* reaction of TiH(CH3)Cl2 with H2 to form TiH2(CH3)Cl and HCl in the gas phase: ωB97X-D3(BJ) Ti-H distance (new bond in the first product) 1.69 Å, Ti-H Mayer bond order (new bond in the first product) 0.97, Hirshfeld charge on the Ti in the first product 0.51 e, H-Cl distance (new bond in the second product) 1.28 Å, H-Cl Mayer bond order (new bond in the second product) 0.99
* reaction of TiH3Cl with H2 to form TiH4 and HCl in the gas phase: ωB97X-D3(BJ) Ti-H distance (new bond in the first product) 1.69 Å, Ti-H Mayer bond order (new bond in the first product) 0.97, Hirshfeld charge on the Ti in the first product 0.57 e, H-Cl distance (new bond in the second product) 1.28 Å, H-Cl Mayer bond order (new bond in the second product) 0.99